Simulation summary

With Meep, on r2SCAN, we obtain for orthorhombic ScNdO3 (space group No. 62) (gap: own, wavelength: 228, period: 118, width: 35, height: 177) a wire-grid extinction ratio at 228 nm of 9.1 dB and a wire-grid transmittance at 228 nm of 24 %.